monoclinic NbMo2Se6 [Cm], two-dimensional crystal, 2 layers thick by r²SCAN+D3(BJ) → work function 5.62 eV
hexagonal VAu3 (0001) [P63/mmc], d_slab = 4.6 Å by GGA-PBEsol (remark: not the ground state) → work function 4.92 eV
monoclinic Sc3Ir2Ga4 (100) [C2/m], d_slab = 8.5 Å by r2SCAN meta-GGA → work function 4.15 eV
rhombohedral Ca4Ag2Ga (10-11) [R-3m], d_slab = 8.8 Å by r2SCAN meta-GGA → work function 2.71 eV
tetragonal Mg4Cu5Zn (110) [P4/mmm], d_slab = 8.7 Å by HSE06 hybrid DFT → work function 3.87 eV
tetragonal Hf3ZrC4 (110) [P4/mmm], d_slab = 4.6 Å by r²SCAN+rVV10+SOC (remark: doubtful) → work function 3.04 eV
tetragonal CaAuAl (100) [P4/nmm], d_slab = 10.7 Å by r²SCAN+SOC → work function 3.67 eV
Au2In2Bi [Cmc21], (100) surface, 6.4 Å film by PBEsol+D3(BJ) (remark: doubtful) → work function 4.17 eV
monoclinic ScIrGa2 (001) [P21/m], d_slab = 14.4 Å by HSE06 hybrid DFT → work function 3.37 eV
tetragonal Nb4Mn5Al (110) [P4/mmm], d_slab = 8.6 Å by r2SCAN meta-GGA (remark: doubtful) → work function 4.40 eV
tetragonal Pd4As (001) [P-421c], d_slab = 11.3 Å by r²SCAN+SOC → work function 4.72 eV
rhombohedral Zr2W2C3 (11-20) [R-3m], d_slab = 4.7 Å by r2SCAN meta-GGA → work function 3.47 eV
orthorhombic YbPtGe (001) [Pnma], d_slab = 3.7 Å by r2SCAN meta-GGA → work function 2.86 eV
TiMnSb [P4/nmm], (100) surface, 6.1 Å film by BLYP (remark: doubtful) → work function 3.32 eV
orthorhombic Fe4Co (001) [Fmmm], d_slab = 9.9 Å by GGA-PBEsol → work function 5.03 eV
tetragonal SrRh2Sn2 (100) [I4/mmm], d_slab = 4.4 Å by HISS → work function 4.05 eV
tetragonal SrMg2Ag4 (100) [I4/mmm], d_slab = 14.3 Å by GGA-PBEsol → work function 3.95 eV
hexagonal TiAuAl (11-20) [P-6m2], d_slab = 10.9 Å by r2SCAN meta-GGA → work function 4.56 eV
Pt2Ni5Ga2 [C2/m], (100) surface, 10.5 Å film by r2SCAN meta-GGA → work function 4.53 eV
TiCoGeSi [Pmn21], (100) surface, 7.6 Å film by GGA-PBEsol → work function 4.54 eV
tetragonal ZrTiAs (100) [I4/mmm], d_slab = 7.5 Å by DFT-LDA → work function 3.96 eV
orthorhombic Y2IrNiAl (100) [Imm2], d_slab = 8.3 Å by r2SCAN meta-GGA → work function 3.45 eV
Au2Al, slab cut parallel to the (110) plane, thickness ≈ 10 Å, Ag substituted for the outermost Au by DFT-LDA → work function 4.56 eV
Mn3Co, slab cut parallel to the (0001) plane, thickness ≈ 8 Å, Ni substituted for the outermost Co by DFT-LDA → work function 5.16 eV
orthorhombic Sc3GeS2 (001) [Immm], d_slab = 22.3 Å by GGA-PBEsol → work function 2.83 eV
tetragonal Sn4BiTe5 (110) [I4/m], d_slab = 7.0 Å by r2SCAN meta-GGA (remark: doubtful) → work function 3.81 eV
monoclinic Sc2Fe2CSn2 (010) [C2/m], d_slab = 5.1 Å by GGA-PBEsol → work function 3.83 eV
La2Ir, slab cut parallel to the (10-10) plane, ≈11-Å-thick layer by r2SCAN meta-GGA → work function 2.49 eV
L10 FeNi (110) [P4/mmm], d_slab = 8.7 Å by DFT-LDA → work function 4.54 eV
tetragonal RhPdZnGa (110) [P4mm], d_slab = 6.4 Å by HSE06 hybrid DFT → work function 4.59 eV
monoclinic Pt2ZnSi2 (110) [C2/m], d_slab = 12.4 Å by r2SCAN meta-GGA (remark: doubtful: the cells may differ in a second way, such as a distortion that only some of them made, so their differences needn't come from the stated change) → work function 4.84 eV
rhombohedral Y3C (11-20) [R-3m], d_slab = 5.3 Å by r²SCAN+SOC → work function 2.97 eV